[LDA] Ca1 Hf2 O5 [Cmcm, orthorhombic], H substituting for O (HO) (next to 2 Ca and 2 Hf), 1 in 20: total magnetic moment per cell = 0.998 μB, largest atomic spin magnetic moment = 0.136 μB
[PBEsol] N2 Sc1 Y1 [C2/m, monoclinic], C substituting for N (CN) (next to 3 Sc and 3 Y), 8.33% C (remark: doubtful): total magnetic moment per cell = 0.100 μB, largest atomic spin magnetic moment = 0.054 μB
[rSCAN] ordered Ga0.5Al0.5P [R3m, rhombohedral], neutral Al antisite on the P site (AlP) (next to 1 Al and 3 Ga), 28-atom cell: total magnetic moment per cell = 1.97 μB, largest atomic spin magnetic moment = 0.180 μB
[PBE] Ga1 In1 S3 [P1, triclinic], Pb substituting for In (PbIn) (4-fold site), 1 in 6 (remark: doubtful: the moment doesn't fit the electron count, so bands are partly filled on this k-mesh): total magnetic moment per cell = 0.667 μB, largest atomic spin magnetic moment = 0.126 μB
[PBEsol] tetragonal perovskite BaTiO3, neutral vacant Ba site (VBa), 30-atom cell (remark: doubtful: the moment doesn't fit the electron count, so bands are partly filled on this k-mesh): total magnetic moment per cell = 1.067 μB, largest atomic spin magnetic moment = 0.093 μB
[r2SCAN+D3(BJ)-ATM] K2 Nb1 O6 Ta1 [P4/mmm, tetragonal], Ru substituting for Nb (RuNb), 1 in 4: total magnetic moment per cell = 3 μB, largest atomic spin magnetic moment = 1.490 μB
[LDA] Ga1 S1 [R-3m, rhombohedral], Sn substituting for Ga (SnGa), 1 in 14 (remark: doubtful): total magnetic moment per cell = 0.397 μB, largest atomic spin magnetic moment = 0.086 μB
[LDA] Ni5 Y1 [P6/mmm, hexagonal], Sr substituting for Y (SrY), 1 in 6 (remark: doubtful): total magnetic moment per cell = 2.764 μB
[PBEsol] ordered Ge0.5Si0.5O2 [I41md, tetragonal], neutral vacant Ge site (VGe), 48-atom cell (remark: doubtful: the moment doesn't fit the electron count, so bands are partly filled on this k-mesh): total magnetic moment per cell = 3.331 μB, largest atomic spin magnetic moment = 0.414 μB
[mBJ] ordered Mg0.75Zn0.25O [R-3m, rhombohedral], H substituting for O (HO) (next to 3 Mg and 3 Zn), 1 in 16 (remark: doubtful): total magnetic moment per cell = 0.125 μB, largest atomic spin magnetic moment = 0.011 μB
[PBE] TiO2 [Pnma], N substituting for O (2-fold site), 12.5% N: total magnetic moment per cell = 1 μB, largest atomic spin magnetic moment = 0.276 μB
[HSE06] Al2 B3 P5 [Cm, monoclinic], Zn substituting for Al (ZnAl) (site 1 of 2), 1 in 6 (remark: doubtful): total magnetic moment per cell = 0.000 μB, largest atomic spin magnetic moment = 0.000 μB
[PBEsol] Ba2CuO2Br [R-3m], neutral Ba vacancy, 24-atom cell: total magnetic moment per cell = 2 μB, largest atomic spin magnetic moment = 0.269 μB
[PBEsol] Ag2 Al1 Ga1 O4 [P-3m1, trigonal], Zn substituting for Al (ZnAl), 1 in 4: total magnetic moment per cell = 0.957 μB, largest atomic spin magnetic moment = 0.059 μB
[PBE+D3(BJ)] MoSSe [P3m1], Sb substituting for Mo (site 1 of 4), 1 in 12 (remark: doubtful): total magnetic moment per cell = 0.151 μB, largest atomic spin magnetic moment = 0.045 μB
[PBE] Li8 O6 Sn1 [R-3, rhombohedral], Pb substituting for Li (PbLi) (3-fold site), 12.5% Pb: total magnetic moment per cell = 1 μB, largest atomic spin magnetic moment = 0.394 μB
[r2SCAN] TaNbO5 [P2/m], P substituting for O (next to 2 Nb), 1 in 20: total magnetic moment per cell = 1 μB, largest atomic spin magnetic moment = 0.367 μB
[PBE] ordered Sc0.5In0.5N [P4/nmm, tetragonal], neutral vacant N site (VN) (next to 1 In and 5 Sc), 32-atom cell (remark: doubtful): total magnetic moment per cell = 0.000 μB, largest atomic spin magnetic moment = 0.000 μB
[PBEsol] ordered Ga0.375Al0.625P [P3m1, trigonal], Si substituting for P (SiP) (next to 2 Al and 2 Ga), 1 in 16 (remark: doubtful: the moment doesn't fit the electron count, so bands are partly filled on this k-mesh): total magnetic moment per cell = 0.555 μB, largest atomic spin magnetic moment = 0.081 μB
[LDA] In1 N4 Sc2 Y1 [I-4m2, tetragonal], neutral vacant In site (VIn), under -0.75% of biaxial strain in the (001) plane, 40-atom cell (remark: doubtful: the moment doesn't fit the electron count, so bands are partly filled on this k-mesh): total magnetic moment per cell = 1.522 μB, largest atomic spin magnetic moment = 0.165 μB
[PBEsol+D3] Al1 Ga1 O3 [R32, rhombohedral], neutral vacant Al site (VAl), 40-atom cell: total magnetic moment per cell = 3 μB, largest atomic spin magnetic moment = 0.365 μB
[revPBE] S1 Zn1 [P42/mnm, tetragonal], neutral H at an interstitial site (H_{i}), 32-atom cell: total magnetic moment per cell = 1 μB, largest atomic spin magnetic moment = 0.381 μB
[PBE] Al3 As3 Ga1 P1 [R3m, rhombohedral], neutral vacant As site (VAs) (site 2 of 3), 32-atom cell (remark: doubtful): total magnetic moment per cell = 0.095 μB, largest atomic spin magnetic moment = 0.004 μB
[PBEsol] YLuSe2F2 [R-3m], Hf substituting for Lu, 1 in 4 (remark: doubtful): total magnetic moment per cell = 0.098 μB, largest atomic spin magnetic moment = 0.037 μB
[PBEsol] TiSi3C4 [R3m], neutral C vacancy (site 1 of 4), 32-atom cell (remark: doubtful: the moment doesn't fit the electron count, so bands are partly filled on this k-mesh): total magnetic moment per cell = 0.622 μB, largest atomic spin magnetic moment = 0.098 μB
[mBJ] Li2 O6 Sb1 Ta1 [R3, rhombohedral], Hf substituting for Ta (HfTa), 1 in 4: total magnetic moment per cell = 1 μB, largest atomic spin magnetic moment = 0.231 μB
[HSE06] Ga4 S1 Se1 Te2 [P3m1, trigonal], Hg substituting for Ga (HgGa) (site 3 of 4), 6.25% Hg (remark: doubtful): total magnetic moment per cell = 0.500 μB, largest atomic spin magnetic moment = 0.054 μB
[r2SCAN] PdPt3S3Te [Pm], Fe substituting for Pt (next to 2 S and 2 Te), 8.33% Fe (remark: doubtful: the moment doesn't fit the electron count, so bands are partly filled on this k-mesh): total magnetic moment per cell = 3.874 μB, largest atomic spin magnetic moment = 2.911 μB
[PW91] ordered ZnTe0.25Se0.75 [P-43m, cubic], In substituting for Zn (InZn), 1 in 16 (remark: doubtful): total magnetic moment per cell = 0.926 μB
[WC] ordered Hf0.25Zr0.75O2 [I-42m, tetragonal], neutral vacant Zr site (VZr) (site 1 of 2), 24-atom cell: total magnetic moment per cell = 4 μB, largest atomic spin magnetic moment = 0.607 μB
[LDA] O4 Si1 Ti1 [Cmmm, orthorhombic], N substituting for O (NO) (next to 1 Si and 2 Ti), 1 in 16: total magnetic moment per cell = 0.926 μB, largest atomic spin magnetic moment = 0.186 μB
[PBEsol] Cd2 Mg1 Se1 Te2 [P3m1, trigonal], As substituting for Te (AsTe) (next to 4 Cd), 1 in 8 (remark: doubtful: the moment doesn't fit the electron count, so bands are partly filled on this k-mesh): total magnetic moment per cell = 0.542 μB, largest atomic spin magnetic moment = 0.082 μB